With r2SCAN, we obtain for the complex formed by yttrium substituting for germanium and fluorine substituting for oxygen (YGe–FO) in α-quartz GeO$_{2}$ (charge -2) (remark: such values missed their lab check) an initial-state shift in Ge 2p core-electron binding energy (ΔCEBE) from its perfect-crystal value, for a single atom 2.3 Å from the defect center of -2.62 eV, an initial-state O 1s core-level binding-energy shift relative to the perfect crystal (single atom 2.6 Å from the defect center, lower value of the 2 inequivalent sites at that distance) of -2.43 eV, an initial-state chemical shift of the oxygen 1s binding energy, referenced to the perfect lattice, for the atom with the higher value of 2 distinct kinds lying 2.6 Å from the centre of the defect of -1.02 eV, an initial-state shift in Ge 2p core-electron binding energy (ΔCEBE) from its perfect-crystal value, for a single atom 2.9 Å from the defect center of -1.12 eV, an initial-state O 1s core-level binding-energy shift relative to the perfect crystal (single atom 2.9 Å from the defect center, lower value of the 2 inequivalent sites at that distance) of -2.62 eV and an initial-state chemical shift of the oxygen 1s binding energy, referenced to the perfect lattice, for the atom with the higher value of 2 distinct kinds lying 2.9 Å from the centre of the defect of -2.48 eV.